{"compound": "(010) Bi2Si2O7 surface", "space_group": "C2/m", "system": "Bi termination above 2 O, from the bulk band edges", "method": "r2SCAN meta-GGA", "CBM depth below vacuum [eV]": 2.81}
{"compound": "(101) AgIn5Te8 surface", "space_group": "P-42m", "system": "2 Te termination above 2 In, from the bulk band edges", "method": "r2SCAN+rVV10", "CBM depth below vacuum [eV]": 4.61}
{"compound": "Ca6Sb3P", "space_group": "P21/c", "system": "(010) surface, ending in Ca over Ca and CaSb, from the bulk band edges", "method": "r2SCAN+rVV10", "CBM depth below vacuum [eV]": 1.80}
{"compound": "In2O3", "space_group": "Pbca", "system": "(011) surface, ending in half a plane of O over In (out of In2O), InO (out of In2O), half a plane of O and In, from the bulk band edges", "method": "HSE06 hybrid DFT", "CBM depth below vacuum [eV]": 4.70, "expt.": "In2O3 (Ia-3): electron affinity 4.5 eV"}
{"compound": "(210) In3GaP4 surface", "space_group": "P-43m", "system": "P termination above InGa, from the bulk band edges", "method": "HSE06 hybrid DFT", "CBM depth below vacuum [eV]": 3.75}
{"compound": "(001) defect chalcopyrite cadmium gallium telluride surface", "system": "a half-occupied layer of Ga termination above 2 Te, from the bulk band edges", "method": "r2SCAN+rVV10", "CBM depth below vacuum [eV]": 3.70}
{"compound": "(100) MgZnO2 surface", "space_group": "Pmc21", "system": "MgO termination above ZnO, from the bulk band edges", "method": "HSE06 hybrid DFT", "CBM depth below vacuum [eV]": 2.41}
{"compound": "(10-1) BiAlS3 surface", "space_group": "P21/c", "system": "S termination above S and S, from the bulk band edges", "method": "HSE06 hybrid DFT", "CBM depth below vacuum [eV]": 3.92}
{"compound": "(100) SnRuTe surface", "space_group": "P21/c", "system": "Te termination above Ru, from the bulk band edges", "method": "HSE06 hybrid DFT", "CBM depth below vacuum [eV]": 4.47}
{"compound": "berthierite (FeSb2S4)", "system": "(001) facet, S termination above S and Fe, from the bulk band edges", "method": "r2SCAN meta-GGA", "CBM depth below vacuum [eV]": 4.82}
{"compound": "barium fluorogermanate (BaGeF6)", "space_group": "R-3", "system": "(14-50) facet, F (out of BaGeF2) termination above a half-occupied layer of F, a half-occupied layer of F, BaGeF (out of BaGeF2) and 2 F, from the bulk band edges", "method": "HSE06 hybrid DFT", "CBM depth below vacuum [eV]": 2.22}
{"compound": "(010) Ba3AlO4F surface", "space_group": "Pnma", "system": "Ba termination above O, from the bulk band edges", "method": "HSE06 hybrid DFT", "CBM depth below vacuum [eV]": -1.70}
{"compound": "(101) Ba2Mn2OSe2F2 surface", "space_group": "I4/mmm", "system": "a half-occupied layer of MnO termination above Ba, from the bulk band edges", "method": "HSE06 hybrid DFT", "CBM depth below vacuum [eV]": 0.86}
{"compound": "(111) lutetium nickelate perovskite surface", "space_group": "P21/c", "system": "3 O termination above O, from the bulk band edges", "method": "r2SCAN meta-GGA", "CBM depth below vacuum [eV]": 5.73}
{"compound": "thenardite (disodium sulfate)", "system": "(111) facet, Na termination above O, from the bulk band edges", "method": "r2SCAN meta-GGA", "CBM depth below vacuum [eV]": -0.49}
{"compound": "Zn2In2O5", "space_group": "R3m", "system": "(11-20) surface, ending in Zn2In2O5 over Zn2In2O5, from the bulk band edges", "method": "HSE06 hybrid DFT", "CBM depth below vacuum [eV]": 4.35}
{"compound": "CuAl2AsSe2", "space_group": "I-4m2", "system": "(116) surface, ending in CuAl2AsSe2 over CuAl2AsSe2, from the bulk band edges", "method": "HSE06 hybrid DFT", "CBM depth below vacuum [eV]": 3.81}
{"compound": "(010) weberite-type La3NbO7 surface", "space_group": "Pnma", "system": "La termination above 2 O, from the bulk band edges", "method": "HSE06 hybrid DFT", "CBM depth below vacuum [eV]": -0.65}
{"compound": "(001) In2AlSb3 surface", "space_group": "I-4m2", "system": "a half-occupied layer of In termination above Sb and In, from the bulk band edges", "method": "HSE06 hybrid DFT", "CBM depth below vacuum [eV]": 3.65}
{"compound": "gold(III) phosphate (AuPO4)", "space_group": "C2/c", "system": "(001) facet, a half-occupied layer of Au termination above O, from the bulk band edges", "method": "HSE06 hybrid DFT", "CBM depth below vacuum [eV]": 4.11}
{"compound": "(001) Sr2Cu(PO4)2 surface", "space_group": "C2/m", "system": "O termination above O and Sr, from the bulk band edges", "method": "HSE06 hybrid DFT", "CBM depth below vacuum [eV]": 3.20}
{"compound": "diantimony tritelluride (Sb2Te3)", "space_group": "P-3m1", "system": "(01-13) facet, Te termination above Sb, from the bulk band edges", "method": "r2SCAN+rVV10", "CBM depth below vacuum [eV]": 4.25}
{"compound": "(100) CuAu-ordered GaAlN2 surface", "space_group": "P-4m2", "system": "AlN termination above GaN, from the bulk band edges", "method": "r2SCAN meta-GGA", "CBM depth below vacuum [eV]": 2.72}
{"compound": "LiClO4·3H2O", "space_group": "P63mc", "system": "(10-10) surface, ending in half a plane of Li over 2 H, from the bulk band edges", "method": "HSE06 hybrid DFT", "CBM depth below vacuum [eV]": 1.05}